1. CoSi2 (Fm-3m, cubic), unsupported nanowire of diameter 0.46 nm with its axis along [110], made, 5 atoms per unit cell, composition Co2Si3: r2SCAN (remark: not checked against measurements; magnetic here, unlike the bulk, perhaps spuriously) energy per atom relative to the bulk crystal at 0 K (excess atoms referenced to Co metal) 1.499 eV per atom, excess energy normalised by nominal surface area (T = 0 K, extra atoms referred to cobalt metal) 2.21 J/m^2